First-principles data

r2SCAN+rVV10 predicts that a surface O atom (bonded to Ga, and to Si of the adsorbate; 0.5 Å above the adsorbate-free surface's top heavy atom) beside the adsorbed product of the step O-Si(SiCl3)Cl2* + H2O → O-Si(SiCl3)Cl(OH)* + HCl (earlier: Si2Cl6 binds at O-H and loses Cl as HCl; SiCl3 = trichlorosilyl) on amorphous InGaZnO₄ bearing 6.9 OH groups per square nanometer (coverage 0.86 per nm²) (remark: one small patch, and a learned potential made the glass; the surface is metastable, as it has a lower form; the product may have lower forms) has a bonded O–Ga distance of 1.80 angstrom and an O–Si(ads) bond length of 1.60 angstrom.